First-principles data

Crystal; System; Method; Remark; Quadrupole coupling C_Q of ⁶⁷Zn [MHz]
amorphous indium zinc oxide with an atomic In:Zn ratio of 2:1; "Zn atom (bonded to 4 O; 3.97 Å from the defect) at interstitial H (charge +1; as a hydroxyl; nearest metals Zn at 2.5 Å, In at 2.6 Å, In at 2.6 Å, Zn at 2.7 Å and In at 2.8 Å)"; LAK on r2SCAN geometries; "such values missed their lab check; a learned potential made the glass"; 18.6